constrained RPA (on r2SCAN's bands without spin) gives MgRu2O6 (P4_2/mnm, no. 136) (bands: r2scan) a repulsion U in the frontier d bands by constrained RPA of 2.2 eV, a Hund's coupling J in the frontier d bands by constrained RPA of 0.25 eV, a ratio U/W of the frontier d bands by constrained RPA of 0.78 and a ratio of the cost of moving an electron between two ions to its orbitals' spread by hopping of 0.90.